Calculations on the (100) surface of TbAg2Si2 (space group I4/mmm) (4.1 Å film) with r²SCAN yield a surface energy of 1.34 J m-2.

With PET-MAD-S 1.6 (machine-learned potential), we obtain for YSc2N3 (space group Cmcm) a bulk modulus B0 of 141 GPa.

With LDA, we obtain for CaNi3Si2 (space group P6/mmm) a DOS within ~0.4 eV of EF of 0.562 states/eV per atom.

With HSE, we obtain for the (001) facet of LaPd4Sn6 (space group I-42m) (15.0 Å thick film) a DOS within ~0.2 eV of EF of 0.357 states/eV per atom.

With SCAN, we obtain for Mn on the Rh site (MnRh) in CaAgRhH6 (space group F-43m) (1-in-4 replacement) a net spin magnetization integrated over the cell of 2 Bohr magnetons and a max. atomic spin moment ms of 2.108 Bohr magnetons.

With GGA-PBEsol, we obtain for a neutral Pd monovacancy (VPd) in YFePdSi2 (space group I-4m2) (supercell of 25 atoms) a DOS within ~0.4 eV of EF of 0.612 states/eV per atom.

With GAM, we obtain for Re substituting for Zn in Ag2ZnSiO4 (space group Pc) (1 in 4) a net spin magnetization integrated over the cell of 3 Bohr magnetons and a max. atomic spin moment ms of 2.240 Bohr magnetons.

Calculations on a neutral C antisite on the N site (CN) (site 2 of 2) in a sheet of zinc tetracyanoborate (supercell of 19 atoms) with HSE yield a vertical height h between the lowest and highest atoms of 10.05 Å, a mean radial shift ⟨Δr⟩ of the defect's first neighbours (negative if inward) of 0.059 Å and a largest displacement of a host atom of 0.139 Å.

Calculations on neutral F at an interstitial site (F_i) in In3Ga2As4Sb (space group Cm) (supercell of 30 atoms) with GGA-PBEsol yield a calculated energy gap between occupied and unoccupied states of 0.000 eV.

With GGA-PBEsol, we obtain for Sc2ZrNiAu2Al3 (space group Amm2) a bulk modulus B0 of 127 GPa.

With HSE, we obtain for a neutral Sr antisite on the Ta site (SrTa) in 6H-Ba3SrTa2O9 (supercell of 30 atoms) (remark: doubtful: the cell, or its vacuum, may be too small for this result) a calculated maximum gap around the Fermi energy of 2.322 eV and a calculated energy gap between occupied and unoccupied states of 1.584 eV.

Calculations on the (11-20) facet of MgHg3SeTe3 (space group R3m) (4.5 Å thick film) with HISS yield a VBM depth below vacuum of 5.99 eV.

Calculations on TiTaNbMo6 (space group Fmm2) with r²SCAN yield a mean atomic volume of 16.1 A^3/atom.

Calculations on In substituting for Ga (site 3 of 3) in La2IrPt3Ga4 (space group C222) (1 in 12) with GGA-PBEsol yield a DOS within ~0.4 eV of EF of 0.574 states/eV per atom.

Calculations on the (110) facet of Zr3RuO (space group Cmcm) (12.6 Å thick film) with GGA-PBEsol yield a calculated E_gap of 0.00 eV.

Calculations on Au on the Ag site (AuAg) (next to 5 Ag and 7 Pt) in Pt7Ag5 (space group P2/m) (1-in-10 replacement) with r2SCAN+D3(BJ) yield a ΔE_sub of -0.05 eV.

Calculations on SrNi2Mg3 (space group P6/mmm) with r²SCAN yield a DOS within ~0.4 eV of EF of 0.528 states/eV per atom, a shear modulus (VRH average) of 29.92 GPa, an E_VRH of 75.45 GPa, a C11 of 82.34 GPa, a C12 of 27.07 GPa and a C13 of 41.20 GPa.

With LDA, we obtain for a neutral Zn interstitial (Zn_i) in Sr2PdZn (space group R3m) (supercell of 28 atoms) a DOS within ~0.4 eV of EF of 0.557 states/eV per atom.

Calculations on a sheet of KC2N5H4O6 (space group P1) (2 layers) with rVV10 (remark: doubtful) yield a VBM depth below vacuum of 5.26 eV.

With PET-OMat-S+D3(BJ) (machine-learned potential), we obtain for neutral Ne at an interstitial site (Ne_i) in ScAsO3 (space group R3m) (relative to the pure elements, supercell of 35 atoms) a formation energy of 0.78 eV.

With HSE12, we obtain for Cu substituting for Ni (site 3 of 4) in RuNi (space group P3m1) (25% Cu) a DOS within ~0.4 eV of EF of 0.629 states/eV per atom.

Calculations on a neutral Tl monovacancy (VTl) (site 2 of 2) in Tl2BiAsTe4 (space group P2/m) (relative to the pure elements, supercell of 32 atoms) with r²SCAN (remark: doubtful: the cell's symmetry or starting geometry may have kept it from a lower structure) yield a formation energy of 0.97 eV.

Calculations on the (110) surface of MgScNi (space group P4/mmm) (4.5 Å film) with r²SCAN yield a surface energy of 1.19 J m-2.

Calculations on Co substituting for Li in Li2EuGeS4 (space group I-42m) (1 in 8) with GGA-PBEsol yield an a of 6.445 Å, a c of 7.415 Å, a ⟨d⟩ from the doped site to its 4 NNs of 2.200 Å and a volume change per atom of -2.065 %.